Simulation summary

DFT-r2SCAN run on Al₄Ni₃Ag [R3̄m] (remark: doubtful: it includes the strain energy of another functional's geometry) finished: formation energy referenced to the R3̄m phases of AlAg and AlNi = 62.59 meV/atom